With rev-vdW-DF2, we obtain for an adsorbed layer of OH on Al-terminated Al3Ti(110) (1.4 nm² cell) (remark: not checked against measurements; lies above a mixture of thinner and denser layers in rev-vdW-DF2) a mean reaction energy per adsorbate for forming the adlayer from H2O(g) and H2(g), at 2.1 nm⁻² of -1.32 eV and a mean reaction energy per adsorbate for forming the adlayer from H2O(g) and H2(g), at 4.3 nm⁻² of -1.32 eV.
Calculations on adsorbed layer of Br atoms on Al-terminated Al3Ta(110) (1.4 nm² cell) with r2SCAN+rVV10//rev-vdW-DF2 (remark: not checked against measurements) yield an E_form per adsorbate (mean, 0.7 nm⁻², Br2(g) reference) of -2.29 eV, an E_form per adsorbate (mean, 2.9 nm⁻², Br2(g) reference) of -2.20 eV and an E_form per adsorbate (mean, 4.3 nm⁻², Br2(g) reference) of -2.15 eV.
Calculations on adsorbed NH2 on the (10-15) surface of ruthenium (1.35 nm² cell) with RPBE//rev-vdW-DF2 yield a mean reaction energy per adsorbate for forming the adlayer from NH3(g) and H2(g), at 13.3 nm⁻² of 0.30 eV and a mean reaction energy per adsorbate for forming the adlayer from NH3(g) and H2(g), at 14.8 nm⁻² of 0.49 eV.
With r2SCAN+rVV10//rev-vdW-DF2, we obtain for an adlayer of SiH on Si-terminated tetragonal WSi2(112) (1.24 nm² cell) (remark: not checked against measurements; the surface itself rearranges; lies above a mixture of thinner and denser layers in rev-vdW-DF2; may be far too high, as forms that rebuild the surface were set aside) a mean reaction energy per adsorbate for forming the adlayer from SiH4(g) and H2(g), at 7.2 nm⁻² of -0.28 eV.
Calculations on the CHC/NiSi(010) adlayer (Ni/Si-terminated substrate, axes b < a < c) (1.16 nm² cell) with RPBE//rev-vdW-DF2 (remark: not checked against measurements; the surface itself rearranges) yield a mean reaction energy per adsorbate for forming the adlayer from CH4(g) and H2(g), at 1.7 nm⁻² of 3.25 eV, a mean reaction energy per adsorbate for forming the adlayer from CH4(g) and H2(g), at 3.5 nm⁻² of 3.26 eV, a mean reaction energy per adsorbate for forming the adlayer from CH4(g) and H2(g), at 4.3 nm⁻² of 3.45 eV, a mean reaction energy per adsorbate for forming the adlayer from CH4(g) and H2(g), at 6.1 nm⁻² of 3.69 eV, a mean reaction energy per adsorbate for forming the adlayer from CH4(g) and H2(g), at 6.9 nm⁻² of 3.76 eV and a mean reaction energy per adsorbate for forming the adlayer from CH4(g) and H2(g), at 8.7 nm⁻² of 4.03 eV.
With r2SCAN+rVV10//rev-vdW-DF2, we obtain for an adlayer of SiH on Si-terminated TaSi2(10-12) (1.53 nm² cell) (remark: not checked against measurements; the surface itself rearranges) a mean reaction energy per adsorbate for forming the adlayer from SiH4(g) and H2(g), at 7.9 nm⁻² of -0.53 eV and a mean reaction energy per adsorbate for forming the adlayer from SiH4(g) and H2(g), at 11.8 nm⁻² of -0.30 eV.
With r2SCAN+rVV10//rev-vdW-DF2, we obtain for atomic B adlayer on Pt(111) (1.29 nm² cell) a mean reaction energy per adsorbate for forming the adlayer from BH3(g) and H2(g), at 0.8 nm⁻² of -2.07 eV and a mean reaction energy per adsorbate for forming the adlayer from BH3(g) and H2(g), at 2.3 nm⁻² of -2.04 eV.
With rev-vdW-DF2, we obtain for adsorbed N(CH3)2 on the (110) surface of molybdenum (1.12 nm² cell) (remark: a forced packing, past saturation) an average formation energy per adsorbate at a coverage of 6.2 nm⁻², relative to gas-phase CH4, NH3 and H2 of 1.40 eV.
With optB88-vdW//rev-vdW-DF2, we obtain for Si-terminated C54-TiSi2(111) with an adlayer of F atoms (1.36 nm² cell) (remark: not checked against measurements; the surface itself rearranges; at best metastable in rev-vdW-DF2; may be far too high, as forms that rebuild the surface were set aside) an E_form per adsorbate (mean, 19.8 nm⁻², F2(g) reference) of -3.75 eV.
With r2SCAN+rVV10//rev-vdW-DF2, we obtain for an adlayer of NH2 on Si-terminated Mo3Si(110) (1.35 nm² cell) (remark: not checked against measurements; the surface itself rearranges) a mean reaction energy per adsorbate for forming the adlayer from NH3(g) and H2(g), at 11.8 nm⁻² of -0.40 eV and a mean reaction energy per adsorbate for forming the adlayer from NH3(g) and H2(g), at 14.8 nm⁻² of -0.14 eV.
With RPBE//rev-vdW-DF2, we obtain for an adlayer of acac on Rh(211) (1.07 nm² cell, acac: acetylacetonate) (remark: not checked against measurements) an average formation energy per adsorbate at a coverage of 0.9 nm⁻², relative to gas-phase CH4, H2O and H2 of 5.83 eV, an average formation energy per adsorbate at a coverage of 1.9 nm⁻², relative to gas-phase CH4, H2O and H2 of 6.05 eV, an average formation energy per adsorbate at a coverage of 2.8 nm⁻², relative to gas-phase CH4, H2O and H2 of 6.38 eV, an average formation energy per adsorbate at a coverage of 3.7 nm⁻², relative to gas-phase CH4, H2O and H2 of 6.85 eV and an average formation energy per adsorbate at a coverage of 4.7 nm⁻², relative to gas-phase CH4, H2O and H2 of 7.21 eV.
With rev-vdW-DF2, we obtain for adsorbed layer of F atoms on Al-terminated RuAl(100) (1.07 nm² cell) (remark: not checked against measurements) an E_form per adsorbate (mean, 0.9 nm⁻², F2(g) reference) of -4.75 eV, an E_form per adsorbate (mean, 5.6 nm⁻², F2(g) reference) of -4.50 eV, an E_form per adsorbate (mean, 9.3 nm⁻², F2(g) reference) of -4.36 eV and an E_form per adsorbate (mean, 16.7 nm⁻², F2(g) reference) of -4.08 eV.
With RPBE//rev-vdW-DF2, we obtain for adsorbed CN on the (111) surface of copper (0.9 nm² cell) (remark: the surface itself rearranges) an average formation energy per adsorbate at a coverage of 7.8 nm⁻², relative to gas-phase CH4, NH3 and H2 of 3.46 eV.
With RPBE//rev-vdW-DF2, we obtain for an adlayer of atomic O on Si-terminated IrSi(011) (axes b < a < c) (1.57 nm² cell) (remark: not checked against measurements; the surface itself rearranges; may be far too high, as forms that rebuild the surface were set aside) an E_form per adsorbate (mean, 14.0 nm⁻², O2(g) reference) of -1.88 eV and an E_form per adsorbate (mean, 14.6 nm⁻², O2(g) reference) of -1.77 eV.
Calculations on cyclopentadienyl on the W(110) surface (1.14 nm² cell) with rev-vdW-DF2 (remark: not checked against measurements) yield a mean reaction energy per adsorbate for forming the adlayer from CH4(g) and H2(g), at 0.9 nm⁻² of 3.51 eV, a mean reaction energy per adsorbate for forming the adlayer from CH4(g) and H2(g), at 1.8 nm⁻² of 3.55 eV and a mean reaction energy per adsorbate for forming the adlayer from CH4(g) and H2(g), at 3.5 nm⁻² of 3.53 eV.
Calculations on an adlayer of Cp on Si-terminated NbSi2(10-12) (1.53 nm² cell) with r2SCAN+rVV10//rev-vdW-DF2 (remark: not checked against measurements) yield a mean reaction energy per adsorbate for forming the adlayer from CH4(g) and H2(g), at 4.6 nm⁻² of 6.37 eV.
With rev-vdW-DF2, we obtain for an adlayer of atomic Pt on Si-terminated PtSi(011) (axes b < a < c) (1.58 nm² cell) (remark: not checked against measurements; the surface itself rearranges; at best metastable in rev-vdW-DF2; may be far too high, as forms that rebuild the surface were set aside) an average formation energy per adsorbate at a coverage of 12.7 nm⁻², relative to bulk Pt of -0.08 eV.
With optB88-vdW//rev-vdW-DF2, we obtain for an adlayer of acac on Ni-terminated δ-Ni2Si(100) (axes b < a < c) (1.57 nm² cell, acac: acetylacetonate) (remark: not checked against measurements; lies above a mixture of thinner and denser layers in rev-vdW-DF2) an average formation energy per adsorbate at a coverage of 2.5 nm⁻², relative to gas-phase CH4, H2O and H2 of 4.06 eV.
With rev-vdW-DF2, we obtain for Al(CH3)-covered Al/Ni-terminated NiAl(110) (0.94 nm² cell) (remark: not checked against measurements; the surface itself rearranges) an average formation energy per adsorbate at a coverage of 10.7 nm⁻², relative to bulk Al and gas-phase CH4 and H2 of 0.22 eV.
Calculations on atomic B adlayer on Ni(111) (0.85 nm² cell) with RPBE//rev-vdW-DF2 (remark: not checked against measurements; the surface itself rearranges; may be far too high, as forms that rebuild the surface were set aside; the thin slab's top layer has slid) yield a mean reaction energy per adsorbate for forming the adlayer from BH3(g) and H2(g), at 15.3 nm⁻² of -0.98 eV.
Calculations on an adlayer of atomic Cl on Ru/Si-terminated CsCl-type RuSi(110) (0.97 nm² cell) with r2SCAN+rVV10//rev-vdW-DF2 (remark: not checked against measurements) yield an E_form per adsorbate (mean, 8.2 nm⁻², Cl2(g) reference) of -1.70 eV, an E_form per adsorbate (mean, 9.3 nm⁻², Cl2(g) reference) of -1.62 eV, an E_form per adsorbate (mean, 10.3 nm⁻², Cl2(g) reference) of -1.48 eV and an E_form per adsorbate (mean, 12.3 nm⁻², Cl2(g) reference) of -1.19 eV.
Calculations on an adlayer of atomic P on Mo/Si-terminated tetragonal MoSi2(110) (1.25 nm² cell) with optB88-vdW//rev-vdW-DF2 (remark: not checked against measurements) yield a mean reaction energy per adsorbate for forming the adlayer from PH3(g) and H2(g), at 14.4 nm⁻² of -0.51 eV and a mean reaction energy per adsorbate for forming the adlayer from PH3(g) and H2(g), at 15.2 nm⁻² of -0.45 eV.
With r2SCAN+rVV10//rev-vdW-DF2, we obtain for an adlayer of Cp on N-terminated ε-TaN(10-11) (1.96 nm² cell) (remark: not checked against measurements) a mean reaction energy per adsorbate for forming the adlayer from CH4(g) and H2(g), at 3.6 nm⁻² of 4.51 eV.
Calculations on an adlayer of NH on N/Ti-terminated TiN(100) (1.07 nm² cell) with rev-vdW-DF2 (remark: not checked against measurements; lies above a mixture of thinner and denser layers in rev-vdW-DF2) yield a mean reaction energy per adsorbate for forming the adlayer from NH3(g) and H2(g), at 5.6 nm⁻² of 0.86 eV.